DFT results

Task: estimate the r2SCAN with semicore states result for a Ga atom (bonded to 4 O at 1.83 to 1.85 Å) in amorphous phase of In-Ga-Zn-O with 1:1:2 cation stoichiometry (undefected host, quenched structure no. 3) (remark: such values missed their lab check; a learned potential made the glass).
Answer: C_Q(⁷¹Ga) 7.4 MHz

Q: What does rev-vdW-DF2//r2SCAN+rVV10 give for the reaction H(surface) + 1/2 Br2(g) → Br(surface) + 1/2 H2(g) on Si0.5Ge0.5(100)-(2×1), with one H on each dimer atom, after replacing 0.8 H per nm² by Br (1.23 nm² cell) (remark: r2SCAN+rVV10 missed its lab check on metals; one random arrangement of the alloy)?
A: The mean energy change of the reaction on going from zero to this coverage is -1.36 eV.

Q: What does r2SCAN on PBEsol geometries give for randomly placed Al vacancies in Al3Ti (I4/mmm) (D022 structure, 6.2 per 100 lattice sites, or 8% of the Al sites)?
A: The approximate Ti share of the projected DOS at the Fermi level is 87 % and the approximate Al share of the projected DOS at the Fermi level is 13 %.

Task: estimate the RPBE//rev-vdW-DF2 result for the CH₂NC(CH₃)NCH adsorbate on the Al/Co-terminated CoAl(110) facet (remark: the same calculation in rev-vdW-DF2 missed its lab check).
Answer: ΔEf (vs. CH₄(g), NH₃(g), H₂(g)) 6.31 eV

Q: What does HSE06 at r2SCAN's lattice give for a pair made of calcium incorporated on the hafnium sublattice and carbon incorporated on the oxygen sublattice in monoclinic hafnium dioxide (P2₁/c, No. 14) (charge -1, at a 3-fold site of O, C1 symmetry, local vibrational mode: the only one) (remark: its lab check passed, but had no case like this)?
A: The mode frequency (harmonic) is 918 cm⁻¹.

Task: estimate the HSE06 on r2SCAN geometries result for a Ga atom (bonded to 4 O; to 5 O without the defect; 2.38 Å from the defect) at an O vacancy (charge 0; the missing O was bonded to 3 Ga; nearest metals Ga at 1.6 Å, Ga at 1.8 Å, Ga at 2.4 Å, Zn at 2.7 Å and Ga at 3.5 Å) in amorphous phase of In-Ga-Zn-O with 1:2:1 cation stoichiometry (remark: such values missed their lab check; a learned potential made the glass; the sign means little, as η is near 1).
Answer: C_Q(⁷¹Ga) -20.4 MHz

Q: What does r²SCAN give for the (31-40) 180° domain wall in wurtzite MgSe (IDB* model, kink interval 3½ cells, step mechanism: kink motion, biaxial strain (in the plane perpendicular to the polarization axis): +3%) (remark: not checked against measurements)?
A: The domain wall energy is 62.1 mJ/m², the barrier to domain-wall propagation by one step, whole wall moving together is 33.0 mJ/m² and the polarization difference across the domain wall is 89.7 μC cm⁻².

Task: estimate the optB88-vdW//r2SCAN+rVV10 result for a full inhibitor layer of 3-hexyne (bound by hexyne + H* → C6H11*) on amorphous WO₃ with 4.1 OH/nm² (model of the native oxide on W) (in-plane cell area 1.46 nm², areal density of 2.7 molecules/nm²) (remark: r2SCAN+rVV10 missed its lab check on layers' densities and losses; one patch of a glass that a learned potential made).
Answer: mean per-molecule reaction energy (ΔE) -1.79 eV and reaction energy of re-inserting the least stable molecule into the layer -1.51 eV